wurtzite aluminum nitride (P6_3mc), Cr dopant on an Al site (Cr_Al), defect charge -1, spin magnetic moment 4 μ_B by HSE06 => on-site force constant of Cr along the softest direction 8.4 eV/Å², middle eigenvalue of the on-site force-constant matrix of Cr 8.4 eV/Å², largest eigenvalue of the on-site force-constant matrix of Cr 16.8 eV/Å²